Computed values

amorphous W36Si14N50, without spin
functional: DFT (r2SCAN)
remark: not checked against measurements; a learned potential made the glass; rough, from one cell
bulk modulus: 210 GPa

vanadium mononitride (space group P-6m2)
functional: DFT (r2SCAN)
bulk modulus (uniform strain with no internal relaxation): 360 GPa